When HgAsP (C2221) is calculated with r²SCAN+rVV10, the calculated band-gap energy is 0.56 eV. We ran DFT-r2SCAN on TlBiHf2B4O12 (R-3) and found that its heat of formation is -2.66 eV atom⁻¹.